First-principles data

According to HSE06 ΔSCF on r2SCAN+rVV10 geometries, a surface O atom (bonded to H and Si, and to Hf of the adsorbate; donating an H bond to O; 0.1 Å below the adsorbate-free surface's top heavy atom) beside the adsorbed product of the step O-HfI3* + H2O → O-HfI2(OH)* + HI (earlier: HfI4 binds at O-H and loses I as HI) on α-cristobalite SiO$_{2}$(101) surface with 4.9 single silanol groups per nm² (0.61 nm⁻² coverage) (remark: its lab check passed, but had no case like this; the product may have lower forms) has an O 1s core-level binding energy (CLBE, from the surface's pre-adsorption vacuum level, aligned to one measured peak) of 539.39 eV and an O 1s CLS relative to the substrate component of 1.44 eV.